DFT (PBEsol) run on Al4 Mn3 (space group I4/mmm, #139), rhenium incorporated on the manganese sublattice (Re(Mn)) (8-fold site), site fraction 1/15 finished: substitution energy = 0.4 eV
DFT (PBEsol) run on Ba1 Ge2 Pd1 Si1 (space group I4mm, #107), (1 0 0)-oriented surface, 6.8 Å thick (remark: doubtful) finished: density of states within about 0.2 eV of the Fermi level = 0.492 states/eV per atom